According to r2SCAN+rVV10, the ligand transfer F* + TaCl5 → Cl* + TaFCl4, which hands Cl to a top Al atom (originally bonded to 3 O and 3 F) on F-terminated α-Al₂O₃(0001) (15.3 F/nm²) (cell area 1.37 nm²) (remark: not checked against measurements) has an adsorption energy before reaction (negative if bound) of -0.36 eV and a reaction energy (from the separated reactants to the separated products, in the surface's lowest form found) of 0.84 eV.
According to rev-vdW-DF2//r2SCAN+rVV10, the reaction O-H* + SiH3Cl → O-SiH3* + HCl (first ligand exchange) on OH-functionalized amorphous SiO₂ (4.1 groups/nm²) (simulation cell of area 1.45 nm²) (remark: not checked against measurements; one patch of a glass that a learned potential made) has an adsorption energy before reaction (negative if bound) of -0.55 eV, a reaction energy (from the separated reactants to the separated products) of -0.07 eV, a reaction energy (from the separated reactants to the separated products, at the best site found) of -0.21 eV, a reaction energy (from the separated reactants to the adsorbed products, before desorption) of -0.48 eV and a desorption energy of the gaseous product of 0.41 eV.
At the rev-vdW-DF2//r2SCAN+rVV10 level, the reaction Ga(CH3)3(g) → Ga(CH3)2* + CH3* (dissociative adsorption; Ga(CH3)2 goes to the As atom and CH3 to the Ga atom) at two bonded surface atoms (bare Ga and bare As) on clean GaAs(110) with its in-plane lattice constants changed by −3.0% (surface supercell of 1.27 nm²) (remark: not checked against measurements) shows an adsorption energy before reaction (negative if bound) of -0.70 eV and a reaction energy (from the separated reactants to the product) of -1.06 eV.
At the rev-vdW-DF2//r2SCAN+rVV10 level, the reaction N-GaMe2* + N → N-GaMe(CH2)* + NH (hydrogen abstraction by a radical; following N-H* + GaMe3 → N-GaMe2* + CH4; the grafted Ga is bonded to one N and one NH2 of the surface) on GaN(101̄0) with NH₂ and H coadsorbed on all surface Ga and N sites, respectively (one per site) (simulation cell of area 0.99 nm²) (remark: not checked against measurements; no other adsorption site was searched) shows an adsorption energy before reaction (negative if bound) of -0.10 eV.
According to rev-vdW-DF2//r2SCAN+rVV10, the reaction Ga(C2H5)3(g) → Ga(C2H5)2* + C2H5* (dissociative adsorption) at the two atoms of one dimer (bare As and bare As) on clean AlAs(001)-c(4×4)β (the dimer is the middle one of its block, 1.28 nm² cell) (remark: not checked against measurements) has an adsorption energy before reaction (negative if bound) of -0.74 eV and a reaction energy (from the separated reactants to the product, at the best site found) of -1.42 eV.
At the RPBE//r2SCAN+rVV10 level, the etch step F2(g) → F (on a further Si) + F (on the site's own Si), with the surface's Si-Si (the named bond) and Si-Si parted, and Si-H formed (the first reaction of F2 near the Si-Si back bond of (*Si)2SiF2; once the site has reacted with 1 HF) on Si(111) with one H on each top Si atom (cell area 1.15 nm²) (remark: not checked against measurements) shows an adsorption energy before reaction (negative if bound) of 0.09 eV and a reaction energy (from the separated reactants to the product) of -5.29 eV.
According to HSE06-D3(BJ)//r2SCAN+rVV10, the ligand transfer F* + CCl4 → Cl* + CFCl3, which hands Cl to a top Sc atom (originally bonded to 5 F) on fivefold site of ScF₃(100) (cell area 1.62 nm²) (remark: not checked against measurements) has an adsorption energy before reaction (negative if bound) of -0.65 eV, a reaction energy (from the separated reactants to the separated products) of -0.14 eV, a reaction energy (from the separated reactants to the adsorbed products, before desorption) of -0.35 eV and a desorption energy of the gaseous product of 0.21 eV.
At the ωB97M-V//r2SCAN+rVV10 level, the ligand transfer F* + AlCl2(CH3) → Cl* + AlFCl(CH3), which hands Cl to a top Zr atom (originally bonded to 5 F and 3 O) on fluorinated m-ZrO₂(1̄11), F areal density 18.0 × 10¹⁴ cm⁻² (cell area 1.33 nm²) (remark: not checked against measurements; the starting site has a lower form; the surface is metastable, as it has a lower form) shows an adsorption energy before reaction (negative if bound) of -1.45 eV, a reaction energy (from the separated reactants to the separated products) of 0.16 eV, a reaction energy (from the separated reactants to the adsorbed products, before desorption) of -1.46 eV and a desorption energy of the gaseous product of 1.62 eV.
According to r2SCAN+rVV10, the reaction SiH3CH3(g) → SiH2CH3* + H* (dissociative adsorption) at the two atoms of one dimer (bare Ge and bare Ge) on clean Ge0.875Sn0.125(001)-2×1, strained to the lattice of Ge (−1.9%) (2.56 nm² cell) (remark: not checked against measurements; one random arrangement of the alloy) has an adsorption energy before reaction (negative if bound) of -0.51 eV and a reaction energy (from the separated reactants to the product) of -1.44 eV.
According to r2SCAN+rVV10, the reaction N-H* + InCl3 → N-InCl2* + HCl (first ligand exchange) on β-Si3N4(0001) with 6.0 NH2 and 6.0 NH per nm² (1.50 nm² cell) (remark: not checked against measurements) has an adsorption energy before reaction (negative if bound) of -2.03 eV, a reaction energy (from the separated reactants to the separated products) of -0.18 eV, a reaction energy (from the separated reactants to the separated products, at the best site found) of -0.67 eV, a reaction energy (from the separated reactants to the adsorbed products, before desorption) of -1.23 eV and a desorption energy of the gaseous product of 1.05 eV.
At the r2SCAN+rVV10 level, the reaction Si(SiH3)4(g) + H* → Si(SiH3)3* + SiH4(g) (exchange with a surface group; the two bonds swap partners) at a surface Ge atom on H-terminated Ge(001)-(2×1) (surface supercell of 2.56 nm²) (remark: not checked against measurements) shows an adsorption energy before reaction (negative if bound) of -0.53 eV and a reaction energy (from the separated reactants to the separated products) of -0.70 eV.
According to r2SCAN+rVV10, the reaction ZnEt2 → ZnEt* + Et* (dissociative adsorption) on adsorbate-free InAs(110) (surface supercell of 1.57 nm²) (remark: not checked against measurements) has an adsorption energy before reaction (negative if bound) of -1.01 eV, a reaction energy (from the separated reactants to the product) of -1.21 eV and a reaction energy (from the separated reactants to the product, at the best site found) of -1.33 eV.
At the ωB97M-V//r2SCAN+rVV10 level, the reaction H2S(g) → SH* + H* (dissociative adsorption; SH goes to the In atom and H to the Sb atom) at two bonded surface atoms (bare In and bare Sb) on InSb(110) surface without adsorbates (surface supercell of 1.80 nm²) (remark: not checked against measurements) shows an adsorption energy before reaction (negative if bound) of -0.67 eV, a reaction energy (from the separated reactants to the product) of -0.34 eV and a reaction energy (from the separated reactants to the product, at the best site found) of -0.63 eV.
At the RPBE//r2SCAN+rVV10 level, the ligand transfer F* + Al(C2H5)3 → C2H5* + AlF(C2H5)2, which hands C2H5 to a top Ga atom (originally bonded to 5 F) on GaF3(01-12) at its fivefold site (2.01 nm² cell) (remark: not checked against measurements) shows an adsorption energy before reaction (negative if bound) of -1.15 eV, a reaction energy (from the separated reactants to the separated products) of -0.46 eV, a reaction energy (from the separated reactants to the adsorbed products, before desorption) of -0.59 eV, a desorption energy of the gaseous product of 0.13 eV and a reaction energy (from the separated reactants to the separated products, in the surface's lowest form found) of -0.41 eV.
According to HSE06-D3(BJ)//r2SCAN+rVV10 with a ωB97M-V cluster correction, the reaction SiH2Cl2(g) → SiH2Cl* + Cl* (dissociative adsorption; SiH2Cl goes to the Ge atom and Cl to the B atom) at the two atoms of one dimer (bare Ge and bare B) on otherwise H-terminated Ge(001)-(2×1) (surface supercell of 2.56 nm²) (remark: not checked against measurements) has an adsorption energy before reaction (negative if bound) of -0.50 eV.
According to rev-vdW-DF2//r2SCAN+rVV10, the reaction Ga(CH3)3(g) + NH2* → NH(Ga(CH3)2)* + CH4(g) (exchange with a surface group; the two bonds swap partners) at a surface In atom on otherwise unpassivated InN(101̄0) surface (N-H at a neighbouring site, 1.61 nm² periodic surface cell) (remark: not checked against measurements; the surface rearranged as it relaxed) has an adsorption energy before reaction (negative if bound) of -1.62 eV, a reaction energy (from the separated reactants to the separated products) of -0.92 eV, a reaction energy (from the separated reactants to the adsorbed products, before desorption) of -1.00 eV and a desorption energy of the gaseous product of 0.09 eV.
At the HSE06-D3(BJ)//r2SCAN+rVV10 level, the etch step (*C)2(*CH)CH + HF(g) → (*C)2CHF + *CH2 (HF breaking the C-C dimer bond) on (2×1)-reconstructed diamond(100), dimer atoms each terminated by one H (in-plane cell area of 1.01 nm²) (remark: not checked against measurements) shows an adsorption energy before reaction (negative if bound) of -0.14 eV and a reaction energy (from the separated reactants to the product) of 1.53 eV.
At the rev-vdW-DF2//r2SCAN+rVV10 level, the ligand transfer F* + Hacac → acac* + HF, which hands acac to a top Zn atom (originally bonded to 5 F) on ZnF₂(110) (cell area 1.65 nm²) (remark: not checked against measurements) shows an adsorption energy before reaction (negative if bound) of -1.46 eV, a reaction energy (from the separated reactants to the adsorbed products, before desorption) of -0.56 eV and a reaction energy (from the separated reactants to the separated products, in the surface's lowest form found) of -0.25 eV.
According to HSE06-D3(BJ)//r2SCAN+rVV10, the reaction SiH3Cl(g) → SiH3* + Cl* (dissociative adsorption; SiH3 goes to the Ge atom and Cl to the Sn atom) at neighbouring atoms of two dimers in one row (bare Ge and bare Sn) on otherwise H-terminated Ge(001)-(2×1) (surface supercell of 2.56 nm²) (remark: not checked against measurements) has an adsorption energy before reaction (negative if bound) of -0.59 eV and a reaction energy (from the separated reactants to the product) of -1.83 eV.
According to HSE06-D3(BJ)//r2SCAN+rVV10, the ligand transfer F* + CH3COCl → Cl* + CH3COF, which hands Cl to a top Li atom (originally bonded to 5 F) on LiF(100) (cell area 1.18 nm²) (remark: not checked against measurements) has an adsorption energy before reaction (negative if bound) of -0.50 eV, a reaction energy (from the separated reactants to the separated products) of -0.06 eV, a reaction energy (from the separated reactants to the adsorbed products, before desorption) of -0.56 eV and a desorption energy of the gaseous product of 0.50 eV.
According to r2SCAN+rVV10, the etch step (*Si)3CF + HF(g) → (*Si)2CHF + *SiF (HF breaking the C-Si back bond) on SiC (4H polytype, (0001̄) surface, each top C singly F-terminated) (in-plane cell area of 0.98 nm²) (remark: not checked against measurements; on the hexagonally stacked one of this polytype's two terraces) has an adsorption energy before reaction (negative if bound) of -0.11 eV.
At the rev-vdW-DF2//r2SCAN+rVV10 level, the etch step COF2(g) → COF (on 1 Ni and 1 O) + F (on 2 Ni), with the surface's Ni-O parted (COF2 breaking its C-F bond) on clean (100) surface of NiO (cell area 1.38 nm²) (remark: not checked against measurements; no Hubbard U; the adsorbed state is a chemically bound adduct; the path starts from an adduct) shows an adsorption energy before reaction (negative if bound) of -0.85 eV.
According to rev-vdW-DF2//r2SCAN+rVV10, the reaction SiH(NMe2)3 → SiH(NMe2)2* + NMe2* (dissociative adsorption) on clean anatase TiO₂(101) (simulation cell of area 1.16 nm²) (remark: not checked against measurements) has an adsorption energy before reaction (negative if bound) of -1.25 eV, a reaction energy (from the separated reactants to the product) of -1.24 eV and a reaction energy (from the separated reactants to the product, at the best site found) of -1.68 eV.
At the rev-vdW-DF2//r2SCAN+rVV10 level, the etch step *W + *OH + HBr(g) → *W-Br + H2O(g) (HBr turning OH into H2O; once the site has reacted with 1 HBr) on W(110)-(2×1)-O (0.5 ML O in threefold hollows) (cell area 1.13 nm²) (remark: not checked against measurements) shows an adsorption energy before reaction (negative if bound) of -0.50 eV.
According to r2SCAN+rVV10, the reaction MeOH → OMe* + H* (dissociative adsorption) on adsorbate-free InP(110) (surface supercell of 1.47 nm²) (remark: not checked against measurements) has an adsorption energy before reaction (negative if bound) of -1.02 eV and a reaction energy (from the separated reactants to the product) of -0.48 eV.
According to rev-vdW-DF2//r2SCAN+rVV10, the etch step (*GeH)(*Si)2Si(OH) + HBr(g) → (*GeH)(*Si)SiBr(OH) + *SiH (HBr breaking the Si-Si back bond) on Si₀.₅Ge₀.₅(100) in which every dimer has its Si capped by OH and its Ge by H, on alternate sides of the row (Si site with starting neighbours O 1.66 Å, Si 2.35 Å, Si 2.37 Å, Ge 2.47 Å, cell area 1.22 nm²) (remark: not checked against measurements; one random arrangement of the alloy) has an adsorption energy before reaction (negative if bound) of -0.42 eV and a reaction energy (from the separated reactants to the product, at the best site found) of -0.62 eV.